First-principles data

compound	system	theory	average Mn–O bond distance for coordinated phosphoryl groups [Å]	Mn–water bond distance (avg.) [Å]	number of H-bonds donated to outer-shell waters	number of hydrogen bonds accepted from outer-sphere water molecules
[Mn(C2H6O7P2)(H2O)4](aq)	octahedral, sextet, ligand bound by 2 phosphoryl O, protonated at alcohol O and phosphoryl O ×2; ligand, in any protonation state: 1-hydroxyethane-1,1-diphosphonate	B3LYP-D4/C-PCM with 12 explicit outer waters	2.186	2.233	8	7